rigid-ion Morse (force field) predicts that Ba2LiScO4 [P4/mmm] (-0.5% biaxial strain in the (001) plane) has a volume of 18.0 Å³ per atom.
DFT-LDA predicts that CdZnTe2 [R-3m] has a volume of 24.4 Å³ per atom.